{"formula": "MgRu2Ge2", "sg": "I4/mmm", "case": "(100) surface, 8.4 Å film", "xc": "WC", "workfunction [eV]": 4.50}
{"formula": "potassium silver fluoride (KAgF6)", "sg": "#166", "xc": "mBEEF", "remark": "doubtful", "effective mass of electrons [m_e]": 3.29}
{"formula": "cesium lithium antimonide (Cs2LiSb)", "sg": "#63", "case": "Ge_Sb, 1 in 8", "xc": "r2SCAN+rVV10", "calculated maximum bandgap in the neighbourhood of the Fermi energy [eV]": 0.509, "calculated energy of the lowest unoccupied state relative to the highest occupied state [eV]": 0.509}
{"formula": "AsNbO4", "sg": "#7", "case": "neutral As_Nb, 24-atom cell, from the pure elements", "xc": "HSE06", "energy of formation [eV]": 6.71}
{"formula": "aluminum monoxycarbide (110) surface", "sg": "#122", "case": "4.7 Å film", "xc": "r2SCAN", "calculated Eg [eV]": 0.75}
{"formula": "RaPtBr2Cl4", "sg": "#5", "xc": "PET-MAD-S 1.6 (machine-learned potential)", "highest Γ-point phonon frequency of the simulation cell [cm-1]": 306.3, "mixing enthalpy with respect to R-3m RaPtCl6 and R-3m RaPtBr6 [meV atom⁻¹]": 8.214}
{"formula": "lanthanum palladium germanide (La3Pd3Ge)", "sg": "#44", "xc": "r2SCAN", "cell volume per atom [Å^3/atom]": 24.8}
{"formula": "Sc5CO5 (100) surface", "sg": "#12", "case": "9.4 Å film", "xc": "PBEsol", "workfunction [eV]": 2.19}
{"formula": "lanthanum ruthenium boride (LaRu2B2)", "case": "(010)-oriented film, about 9 Å thick, with Y for the outermost La", "xc": "HISS", "electronic DOS in a window of about ±0.2 eV centered on the Fermi energy [states/eV per atom]": 0.302}
{"formula": "purple plague (AuAl2)", "sg": "Fm-3m", "case": "Mo substituting for Au, 12.5% Mo", "xc": "LDA", "electronic DOS in a window of about ±0.4 eV centered on the Fermi energy [states/eV per atom]": 0.345}
{"formula": "V3Ru5 intermetallic", "sg": "#55", "case": "(100) slab, 7.8 Å film", "xc": "r2SCAN", "surface energy γ [J/m2]": 3.20}
{"formula": "ordered HgSn0.5Ge0.5As0.5P1.5", "sg": "#1", "xc": "MACE-MPA-0+D3(BJ) (machine-learned potential)", "K0 [GPa]": 71}
{"formula": "Ga5P3As2", "sg": "Imm2", "case": "(100) surface, 5.9 Å film", "xc": "r2SCAN", "surface energy γ [J/m2]": 0.88}
{"formula": "Ag2ZnSnS4", "sg": "I-42m", "xc": "PBEsol", "calculated energy of the lowest unoccupied state relative to the highest occupied state [eV]": 0.127}
{"formula": "Fr3MnO4", "sg": "Imm2", "case": "S substituting for O (6-fold site), 1 in 16", "xc": "HSE06", "calculated maximum bandgap in the neighbourhood of the Fermi energy [eV]": 2.815, "calculated energy of the lowest unoccupied state relative to the highest occupied state [eV]": 2.815, "net spin magnetic moment per cell [Bohr magnetons]": 8, "largest atomic spin magnetic moment [Bohr magnetons]": 1.666}
{"formula": "gadolinium osmium silicide (GdOs2Si2)", "sg": "#139", "case": "(100) slab, 8.3 Å film", "xc": "r2SCAN", "remark": "doubtful: it includes the strain energy of another functional's geometry", "surface energy γ [J/m2]": 2.51}